Calculated properties

When Mg (0001) (P63/mmc) on Ca4Bi2O (001) (I4/mmm) is calculated with r2SCAN+rVV10 with HSE06 band edges (remark: this method failed a lab check: a barrier's change between two metals on one substrate), the φBn is 0.452 eV and the φBp is 0.471 eV.

When Mo2C on InGaAs2(001) is calculated with r2SCAN with HSE06 band edges (remark: this method failed a lab check: a barrier's change between two contacts on one III–V crystal; this method failed a lab check: a barrier's change between two nitrides or other such compounds on Si or Ge), the φBn is -0.0300 eV and the φBp is 0.549 eV.

We ran r2SCAN with HSE06 band edges on the Ba/InGaP2 (110) interface (remark: this method failed a lab check: a barrier's change between two contacts on one III–V crystal; this method failed a lab check: a barrier's change between two nitrides or other such compounds on Si or Ge) and found that its φBn is 0.561 eV and its φBp is 1.17 eV.

We ran r2SCAN+rVV10 with HSE06 band edges on Cd (0001) deposited on Sc2O3 (110) and found that its φBn is 2.31 eV.

When a Pd (100) contact to monolayer PtS2 is calculated with r2SCAN+rVV10 with HSE06 band edges (remark: this method failed a lab check: a barrier's change between two contacts, against spectra), the φBn is 1.22 eV and the φBp is 1.43 eV.

When a NiSi2 (111) contact to monolayer α-In2Se3 (tetrahedral In down) is calculated with r2SCAN+rVV10 with HSE06 band edges (remark: this method failed a lab check: a barrier's change between two contacts, against spectra), the φBn is 0.558 eV and the φBp is 0.980 eV.

We ran r2SCAN+rVV10 with HSE06 band edges on ThTe (111) (Pm-3m) on ZrO2 (110) (P21/c) (remark: this method failed a lab check: a barrier's change between two metals on one substrate) and found that its φBn is 0.550 eV and its φBp is 4.65 eV.

We ran r2SCAN+rVV10 with HSE06 band edges on Pd (100) (Fm-3m) on InGaP2 (112) (P-4m2) [zincblende (110)] (remark: this method failed a lab check: a barrier's change between two metals on one substrate) and found that its φBn is 0.655 eV and its φBp is 1.13 eV.

We ran r2SCAN+rVV10 with HSE06 band edges on Co (0001) (P63/mmc) on SrAgP (0001) (P63/mmc) (remark: this method failed a lab check: a barrier's change between two metals on one substrate) and found that its φBn is 0.832 eV and its φBp is 0.111 eV.

When CuAl (001) (C2/m) on HgCdTe2 (001) (P-4m2) [zincblende (100)] is calculated with r2SCAN+rVV10 with HSE06 band edges (remark: this method failed a lab check: a barrier's change between two metals on one substrate), the φBn is -0.166 eV and the φBp is 0.598 eV.

We ran r2SCAN+rVV10 with HSE06 band edges on Ti (0001) (P63/mmc) on MgTe (10-10) (P63mc), coincidence cell 2 (remark: this method failed a lab check: a barrier's change between two metals on one substrate) and found that its φBn is 0.732 eV and its φBp is 2.38 eV.

When Ag2F (01-11) (P-3m1) on SrN2O6 (110) (Pa-3) is calculated with r2SCAN+rVV10 with HSE06 band edges (remark: this method failed a lab check: a barrier's change between two metals on one substrate), the φBn is 1.64 eV and the φBp is 4.14 eV.

We ran r2SCAN+rVV10 with HSE06 band edges on Fm-3m Pt(110) on R-3m NaErS2(10-14), fit 2 (remark: this method failed a lab check: a barrier's change between two metals on one substrate; 4f levels left out) and found that its φBn is 1.20 eV and its φBp is 1.94 eV.

When monolayer WSSe (Se side down) on Co(0001) is calculated with r2SCAN+rVV10 with HSE06 band edges (remark: this method failed a lab check: a barrier's change between two contacts, against spectra), the φBn is 0.881 eV and the φBp is 1.05 eV.

We ran r2SCAN+rVV10 with HSE06 band edges on Nb5N6 (0001) (P63/mcm) on MgTe (10-10) (P63mc) (remark: this method failed a lab check: a barrier's change between two metals on one substrate) and found that its φBn is 0.987 eV and its φBp is 2.13 eV.

When Pt2Si (100) (I4/mmm) on Ba2ZnO3 (001) (C2/c) is calculated with r2SCAN+rVV10 with HSE06 band edges (remark: this method failed a lab check: a barrier's change between two metals on one substrate), the φBn is 2.01 eV and the φBp is 2.45 eV.

We ran r2SCAN+rVV10 with HSE06 band edges on NbAu2 (10-10) (P6/mmm) on SrMg2N2 (10-11) (P-3m1), coincidence cell 3 (remark: this method failed a lab check: a barrier's change between two metals on one substrate) and found that its φBn is 0.198 eV and its φBp is 2.75 eV.

We ran r2SCAN+rVV10 with HSE06 band edges on Au (111) (Fm-3m) on InGaZnO4 (11-20) (R3m) (remark: this method failed a lab check: a barrier's change between two metals on one substrate) and found that its φBn is 1.01 eV and its φBp is 1.98 eV.

We ran r2SCAN+rVV10 with HSE06 band edges on Fm-3m TiN(100) on I41/amd ZrSiO4(110) (remark: this method failed a lab check: a barrier's change between two metals on one substrate) and found that its φBn is 1.26 eV and its φBp is 5.23 eV.

When Ru (0001) deposited on Sr-terminated SrHfO3 (101) is calculated with r2SCAN+rVV10 with HSE06 band edges, the φBn is 2.62 eV.

We ran r2SCAN+rVV10 with HSE06 band edges on Ag (100) (Fm-3m) on XeF2 (101) (I4/mmm) (remark: this method failed a lab check: a barrier's change between two metals on one substrate) and found that its φBn is 0.873 eV and its φBp is 3.01 eV.

We ran r2SCAN+rVV10 with HSE06 band edges on Fm-3m Cu(100) on Pnma GdAlO3(100) (remark: this method failed a lab check: a barrier's change between two metals on one substrate; 4f levels left out) and found that its φBn is 2.86 eV and its φBp is 3.98 eV.

When a TiN (110) contact to monolayer GeS is calculated with r2SCAN+rVV10 with HSE06 band edges (remark: the sheet didn't stay whole; this method failed a lab check: a barrier's change between two contacts, against spectra), the φBn is 1.41 eV and the φBp is 0.990 eV.

We ran r2SCAN+rVV10 with HSE06 band edges on Tl (0001) deposited on Hf-terminated SrHfO3 (010) and found that its φBn is 2.22 eV.

We ran r2SCAN with HSE06 band edges on the V3Si/SiGe (110) interface and found that its φBn is 0.590 eV and its φBp is 0.444 eV.

When Nb (110) (Im-3m) on Mg4Ta2O9 (0001) (P-3c1), coincidence cell 2 is calculated with r2SCAN+rVV10 with HSE06 band edges (remark: this method failed a lab check: a barrier's change between two metals on one substrate), the φBn is 1.66 eV and the φBp is 4.22 eV.

We ran r2SCAN+rVV10 with HSE06 band edges on Rh (110) (Fm-3m) on YPO4 (100) (I41/amd) (remark: this method failed a lab check: a barrier's change between two metals on one substrate) and found that its φBn is 3.63 eV and its φBp is 4.24 eV.

We ran r2SCAN+rVV10 with HSE06 band edges on MoSi2 (001) (I4/mmm) on Ca3SiO (100) (Pnma), coincidence cell 2 (remark: this method failed a lab check: a barrier's change between two metals on one substrate) and found that its φBn is 0.472 eV and its φBp is 0.0819 eV.

When MoP (0001) (P-6m2) on CeO2 (111) (Fm-3m) is calculated with r2SCAN+rVV10 with HSE06 band edges (remark: this method failed a lab check: a barrier's change between two metals on one substrate), the φBn is 0.737 eV and the φBp is 2.74 eV.

We ran r2SCAN+rVV10 with HSE06 band edges on Pd7Se2 (10-1) (P21/c) on BeAl2O4 (101) (Pnma) (remark: this method failed a lab check: a barrier's change between two metals on one substrate) and found that its φBn is 4.82 eV and its φBp is 3.59 eV.

When an Ir (111) contact to monolayer phosphorene is calculated with r2SCAN+rVV10 with HSE06 band edges (remark: the sheet didn't stay whole; this method failed a lab check: a barrier's change between two contacts, against spectra), the φBn is 0.372 eV and the φBp is 1.14 eV.

We ran r2SCAN+rVV10 with HSE06 band edges on a TiS2 contact to monolayer SnSe (remark: this method failed a lab check: a barrier's change between two contacts, against spectra) and found that its φBn is 1.54 eV and its φBp is 0.00356 eV.